{"compound": "Be1 Cd1 Hg1 Te3", "space_group": "Cm", "method": "PET-MAD-S 1.6 (machine-learned potential)", "formation energy [eV per atom]": -0.41}
{"compound": "Mg4TeSeS10", "space_group": "P-1", "method": "r2SCAN", "formation energy [eV per atom]": -0.62}
{"compound": "Ca2 Pb4 S1 Se3 Te2", "space_group": "Pmmm", "method": "r2SCAN", "formation energy [eV per atom]": -1.10}
{"compound": "Mo3 Ta2 V1", "space_group": "P4/mmm", "method": "PET-MAD-S 1.6 (machine-learned potential)", "formation energy [eV per atom]": -0.16}
{"compound": "C1 Ti1 V1", "space_group": "I4_1md", "method": "mBEEF", "remark": "doubtful: it includes the strain energy of another functional's geometry", "formation energy [eV per atom]": -0.54}
{"compound": "Ag2 Hg1 S2 Se2 Sn1", "space_group": "C2", "method": "LDA", "remark": "doubtful: it includes the strain energy of another functional's geometry", "formation energy [eV per atom]": -0.21}
{"compound": "Br2 O2 Pb4 S1", "space_group": "C2/m", "method": "mBEEF", "remark": "doubtful: it includes the strain energy of another functional's geometry", "formation energy [eV per atom]": -1.08}
{"compound": "Lu1 S6 Sc1 Y2", "space_group": "C2/m", "method": "PET-OMat-S (machine-learned potential)", "formation energy [eV per atom]": -2.04}
{"compound": "Hg3 Se1 Te2", "space_group": "Imm2", "method": "r²SCAN+D3(BJ)-ATM+SOC", "remark": "doubtful: it includes the strain energy of another functional's geometry", "formation energy [eV per atom]": -0.22}
{"compound": "Co2 Ga3 La3", "space_group": "C2/m", "method": "r2SCAN", "formation energy [eV per atom]": -0.47}
{"compound": "TaNb3Sn2O12", "space_group": "P1", "method": "PBEsol", "formation energy [eV per atom]": -2.47}
{"compound": "Co3NiB4", "space_group": "Cm", "method": "RPA@r²SCAN", "formation energy [eV per atom]": -0.21}
{"compound": "Ca5 Sr1 Zn6", "space_group": "Cmmm", "method": "HSE06", "remark": "doubtful: it includes the strain energy of another functional's geometry", "formation energy [eV per atom]": -0.16}
{"compound": "Co1 Ge2 Ni1 Ti2", "space_group": "Pmc2_1", "method": "LDA", "remark": "doubtful: it includes the strain energy of another functional's geometry", "formation energy [eV per atom]": -0.72}
{"compound": "In3 Sb1 Te6", "space_group": "Pm", "method": "LDA", "formation energy [eV per atom]": -0.24}
{"compound": "Hf3Ti2S4Se6", "space_group": "Cm", "system": "sheet, 1 layer", "method": "PET-OMAD-S (machine-learned potential)", "remark": "doubtful: it includes the strain energy of another functional's geometry", "formation energy [eV per atom]": -1.32}